When cubic Rb2AgCrCl6 (Fm-3m, no. 225) is calculated with r²SCAN+U+rVV10, the mean Bader charge on rubidium atoms is 0.88 e, the mean Bader charge on silver atoms is 0.70 e, the mean Bader charge on chromium atoms is 1.64 e and the mean Bader charge on chlorine atoms is -0.68 e.